Calculated properties

Task: estimate the HSE06 result for Co2PS3 [P21].
Answer: theoretical band gap Eg 0.07 eV

Task: estimate the r2SCAN result for SrSnS3 [Pnma].
Answer: electron density-of-states effective mass 1.3 mₑ, conduction-band effective DOS at room temperature 3.6e+19 cm⁻³, energy offset of the second conduction band from the first 0.00 eV, hole eff. mass 1.0 mₑ, hole DOS effective mass 3.2 mₑ and Nv at room temperature 1.4e+20 cm⁻³

Task: estimate the r2SCAN result for ScHfNi2 [Amm2].
Answer: mean atomic volume 16.1 Å³ per atom

Task: estimate the r2SCAN result for Sr2RhAgC [P4/mmm].
Answer: formation energy per atom -0.19 eV/atom